Q: What does HSE06 on r2SCAN geometries give for an O atom (bonded to 3 In at 2.06 to 2.10 Å) in low-density non-crystalline InGaZnO₄ (mass density 4.75 g/cm³) (defect-free, quenched sample 1) (remark: such values missed their lab check; a learned potential made the glass)?
A: The ¹⁷O quadrupole coupling C_Q (eQV_zz/h) is 4.06 MHz.